We ran r2SCAN+U on MnZrV₂O₆ (P1) and found that its bulk modulus divided by modulus of rigidity is 2.57, its speed of longitudinal sound waves is 7.39 km s⁻¹, its S-wave velocity V_S is 3.74 km s⁻¹, its average sound speed v_avg is 4.19 km s⁻¹, its Debye temperature is 560 K and its κ_L,min is 1.7 W/m·K.
We ran r2SCAN+rVV10 on Ca3PbCl8 (R-3m) and found that its ab-plane effective electron mass is 1.1 m_0 and its electron m* (∥ c) is 12 m_0.
When ScBeB₁₄ (Imma) is calculated with HSE06, the calculated energy gap is 0.00 eV.
We ran r2SCAN on LaCoRuB₂ (I-4m2) and found that its average Bader volume of La is 21.2 Å^3, its average Bader volume of Co is 12.0 Å^3, its average Bader volume of Ru is 16.4 Å^3 and its average Bader volume of B is 11.6 Å^3.